Calculated properties

At the r²SCAN+rVV10 level, the band of the Si-H stretch of SiH2 bonded to Cl and O (2 modes per cell) at the reacting site after the step O-H* + SiH2Cl2 → O-SiH2Cl* + HCl on (0001)-oriented α-Al₂O₃ with a hydroxylated surface (15.3 bridging OH sites/nm²) (1.4 nm² per periodic cell) (remark: not checked against measurements; the product may have lower forms) shows an infrared band strength per cell for out-of-plane polarisation of 5.8 km/mol. At the rev-vdW-DF2 level, the band of the Hf-O stretch of OH bonded to Hf (mixed with the motion of the slab's own bonds; torsion of OH bonded to Hf; one mode per cell) at the reacting site before the step O-H* + HfCl4 → O-HfCl3* + HCl on OH-covered monoclinic HfO₂(-111) (2.3 terminal OH nm⁻², 2.3 bridging OH nm⁻²) (1.3 nm² per periodic cell) (remark: not checked against measurements; less sure, as it couples to atoms that were held) shows an infrared band strength per cell for out-of-plane polarisation of 14 km/mol.